DFT results

Boltzmann equation in r2SCAN predicts that Gd₃AlO₆ (space group Cmc2₁, no. 36) (remark: without scattering by spins) has a ratio of maximum to minimum directional lattice thermal conductivity at 300 K from the Boltzmann transport equation with the r2SCAN functional of 1.64, a smallest eigenvalue of the κ_L tensor at 300 K (r2SCAN-BTE) of 3.63 W/(m K) and an average κ_L at 300 K (BTE, r2SCAN) of 4.74 W/(m K).
Boltzmann equation in r2SCAN gives YMnGaO₅ (space group Pbam, no. 55) (remark: without scattering by spins) a ratio of maximum to minimum directional lattice thermal conductivity at 300 K from the Boltzmann transport equation with the r2SCAN functional of 1.59, a smallest eigenvalue of the κ_L tensor at 300 K (r2SCAN-BTE) of 8.50 W/(m K) and an average κ_L at 300 K (BTE, r2SCAN) of 11.01 W/(m K).
Boltzmann equation in r2SCAN gives Gd₃As₂Te (space group P3̄m1, no. 164) (remark: without scattering by electrons or spins; metallic, and in good metals electrons carry most of the heat; the lattice part leaves out scattering by electrons, so may be too high) a ratio of maximum to minimum directional lattice thermal conductivity at 300 K from the Boltzmann transport equation with the r2SCAN functional of 1.07, a smallest eigenvalue of the κ_L tensor at 300 K (r2SCAN-BTE) of 11.15 W/(m K) and a directionally averaged lattice contribution to the thermal conductivity at 300 K (DFT, r2SCAN) of 11.7 W/(m K).
Boltzmann equation in r2SCAN+rVV10 gives HgGaSbTe (space group R3m, no. 160) (remark: without scattering by electrons) a ratio of maximum to minimum directional lattice thermal conductivity at 300 K from the Boltzmann transport equation with the r2SCAN functional of 1.80, a smallest eigenvalue of the κ_L tensor at 300 K (r2SCAN-BTE) of 1.21 W/(m K), an average κ_L at 300 K (BTE, r2SCAN) of 1.85 W/(m K) and a direction-averaged lattice thermal conductivity κ_L for 20 nm grains at 300 K from dispersion-corrected r2SCAN of 1.01 W/(m K).
Boltzmann equation in r2SCAN+rVV10 predicts that Sn₈Te₇Se (space group R3m, no. 160) (remark: without scattering by electrons) has a ratio of maximum to minimum directional lattice thermal conductivity at 300 K from the Boltzmann transport equation with the r2SCAN functional of 1.05, a smallest eigenvalue of the κ_L tensor at 300 K (r2SCAN-BTE) of 1.64 W/(m K) and an average κ_lat (r2SCAN+vdW, 300 K) of 1.69 W/(m K).
Boltzmann equation in r2SCAN gives GdV₂O₄ (space group I4₁/amd, no. 141) (remark: without scattering by electrons or spins) a ratio of maximum to minimum directional lattice thermal conductivity at 300 K from the Boltzmann transport equation with the r2SCAN functional of 1.26, a smallest eigenvalue of the κ_L tensor at 300 K (r2SCAN-BTE) of 5.99 W/(m K) and a directionally averaged lattice contribution to the thermal conductivity at 300 K (DFT, r2SCAN) of 7 W/(m K).
Boltzmann equation in r2SCAN predicts that La₂IrO₆ (space group P2₁/c, no. 14) (remark: without scattering by spins) has a ratio of maximum to minimum directional lattice thermal conductivity at 300 K from the Boltzmann transport equation with the r2SCAN functional of 1.30, a smallest eigenvalue of the κ_L tensor at 300 K (r2SCAN-BTE) of 2.76 W/(m K) and a directionally averaged lattice contribution to the thermal conductivity at 300 K (DFT, r2SCAN) of 3.07 W/(m K).
Boltzmann equation in r2SCAN gives PbSe₂ (space group Fd3̄m, no. 227) (remark: without scattering by electrons) a ratio of maximum to minimum directional lattice thermal conductivity at 300 K from the Boltzmann transport equation with the r2SCAN functional of 1.00, a smallest eigenvalue of the κ_L tensor at 300 K (r2SCAN-BTE) of 1.22 W/(m K) and a directionally averaged lattice contribution to the thermal conductivity at 300 K (DFT, r2SCAN) of 1.22 W/(m K).
Boltzmann equation in r2SCAN+rVV10 predicts that Nd₂GaSe (space group Cmcm, no. 63) (remark: without scattering by electrons; metallic, and in good metals electrons carry most of the heat; the lattice part leaves out scattering by electrons, so may be too high) has a ratio of maximum to minimum directional lattice thermal conductivity at 300 K from the Boltzmann transport equation with the r2SCAN functional of 2.08, a smallest eigenvalue of the κ_L tensor at 300 K (r2SCAN-BTE) of 3.53 W/(m K) and an average κ_lat (r2SCAN+vdW, 300 K) of 6.05 W/(m K).
Boltzmann equation in r2SCAN gives La₆IrO₁₂ (space group R3̄, no. 148) (remark: without scattering by spins) a ratio of maximum to minimum directional lattice thermal conductivity at 300 K from the Boltzmann transport equation with the r2SCAN functional of 1.25, a smallest eigenvalue of the κ_L tensor at 300 K (r2SCAN-BTE) of 3.72 W/(m K), an average κ_L at 300 K (BTE, r2SCAN) of 4.03 W/(m K) and an average lattice thermal conductivity at 300 K for a grain size of 50 nm (r2SCAN) of 2.3 W/(m K).
Boltzmann equation in r2SCAN predicts that Cr₂SiO₄ (space group Fddd, no. 70) (remark: without scattering by spins) has a ratio of maximum to minimum directional lattice thermal conductivity at 300 K from the Boltzmann transport equation with the r2SCAN functional of 3.17, a smallest eigenvalue of the κ_L tensor at 300 K (r2SCAN-BTE) of 7.64 W/(m K) and a directionally averaged lattice contribution to the thermal conductivity at 300 K (DFT, r2SCAN) of 16.86 W/(m K).
Boltzmann equation in r2SCAN predicts that Al6C3N2 (space group R-3m) (remark: without scattering by electrons) has a ratio of maximum to minimum directional lattice thermal conductivity at 300 K from the Boltzmann transport equation with the r2SCAN functional of 1.64, a smallest eigenvalue of the κ_L tensor at 300 K (r2SCAN-BTE) of 27.33 W/(m K) and a directionally averaged lattice contribution to the thermal conductivity at 300 K (DFT, r2SCAN) of 39.01 W/(m K).
Boltzmann equation in r2SCAN gives orthorhombic LaFeO3 (space group Pnma) (remark: without scattering by spins) a ratio of maximum to minimum directional lattice thermal conductivity at 300 K from the Boltzmann transport equation with the r2SCAN functional of 1.26, a smallest eigenvalue of the κ_L tensor at 300 K (r2SCAN-BTE) of 3.88 W/(m K), an average κ_L at 300 K (BTE, r2SCAN) of 4.35 W/(m K) and an average lattice thermal conductivity at 300 K for a grain size of 20 nm (r2SCAN) of 2.17 W/(m K).
Boltzmann equation in r2SCAN gives BaCaCoN₂ (space group C2/m, no. 12) (remark: without scattering by spins) a ratio of maximum to minimum directional lattice thermal conductivity at 300 K from the Boltzmann transport equation with the r2SCAN functional of 1.71, a smallest eigenvalue of the κ_L tensor at 300 K (r2SCAN-BTE) of 3.52 W/(m K) and an average κ_L at 300 K (BTE, r2SCAN) of 4.84 W/(m K).
Boltzmann equation in r2SCAN gives Hg2CdS3 (space group Cc) a ratio of maximum to minimum directional lattice thermal conductivity at 300 K from the Boltzmann transport equation with the r2SCAN functional of 1.38, a smallest eigenvalue of the κ_L tensor at 300 K (r2SCAN-BTE) of 0.49 W/(m K), a ⟨Γ/ω⟩ (phonon BTE, r2SCAN, 300 K) of 7.16 % and a directionally averaged lattice contribution to the thermal conductivity at 300 K (DFT, r2SCAN) of 0.566 W/(m K).
Boltzmann equation in r2SCAN+rVV10 gives ZnInSbSe (space group R3m) (remark: without scattering by electrons) a ratio of maximum to minimum directional lattice thermal conductivity at 300 K from the Boltzmann transport equation with the r2SCAN functional of 1.00, a smallest eigenvalue of the κ_L tensor at 300 K (r2SCAN-BTE) of 3.77 W/(m K) and an average κ_L at 300 K (BTE, r2SCAN) of 3.78 W/(m K).